Formula	Space group	Case	Theory	Remark	Result
Si₄C	I4₁/amd	P incorporated on the Si sublattice (P_Si) (next to 2 C), 1 of 40 replaced	r2SCAN+SOC	-	near-Fermi-level density of states (DOS, window half-width ≈ 0.4 eV) 0.102 states/eV per atom
Hf2PdH2	I4/mmm	(101) surface, 12.2 Å film	rev-vdW-DF2	-	near-Fermi-level density of states (DOS, window half-width ≈ 0.2 eV) 0.628 states/eV per atom
Ti₅Ru₄Cu	P4/m	-	DFT (PBEsol)	-	near-Fermi-level density of states (DOS, window half-width ≈ 0.4 eV) 0.602 states/eV per atom
VTe2H	R3m	sheet, 3 layers	r2SCAN+D3(BJ)	-	hole eff. mass (directional harmonic avg.) 0.353 m₀
MgLaAu₄Zn₂	R-3m	-	r2SCAN+SOC	-	near-Fermi-level density of states (DOS, window half-width ≈ 0.4 eV) 0.401 states/eV per atom
Sc₂SiTe	R-3m	-	OFR2	-	near-Fermi-level density of states (DOS, window half-width ≈ 0.4 eV) 0.216 states/eV per atom
CoPt2Cu	-	(110) film, about 8 Å thick, with Rh for the outermost Co	DFT-LDA	-	WF 5.53 eV
W7Ag	Cmmm	-	PET-MAD-S 1.6 (machine-learned potential)	without LO-TO splitting	top zone-centre optical mode 205 cm^-1
La₃ZnIn₂(110) slab	P4/mmm	8.0 Å slab	HSE03+SOC	-	WF 3.22 eV
Ru4Pt	P63/mmc	Au substituting for Pt, 16.7% Au	HSE06 hybrid DFT	-	near-Fermi-level density of states (DOS, window half-width ≈ 0.4 eV) 0.729 states/eV per atom
PdNiCu(110) slab	I4mm	3.7 Å slab	DFT (PBEsol)	-	E_surf 2.05 J m-2
CoNi2Sn4	C2/m	(110) surface, 7.6 Å film	HSE03	-	WF 4.51 eV
Hf₄Mn(110) slab	I4/m	10.9 Å slab	DFT (PBEsol)	-	near-Fermi-level density of states (DOS, window half-width ≈ 0.2 eV) 1.142 states/eV per atom
ZrCoNiSn	F-43m	Pd incorporated on the Co sublattice (Pd_Co), 1 of 8 replaced	r2SCAN meta-GGA	doubtful: the cells may be in different spin or electronic states, so their differences needn't come from the stated change	near-Fermi-level density of states (DOS, window half-width ≈ 0.4 eV) 0.527 states/eV per atom
MnP-type PdSn(110) slab	-	5.0 Å slab	r2SCAN meta-GGA	-	WF 4.65 eV
La₃RhZn₃Sn₂	P-62m	-	PET-MAD-S 1.6 (machine-learned potential)	-	cell volume per atom 24.2 Å3/atom